DFT results

[PBE] ordered Sn0.5Ge0.5N(010) surface in Ima2, 11.7 Å film: conduction band minimum below the vacuum level = 3.79 eV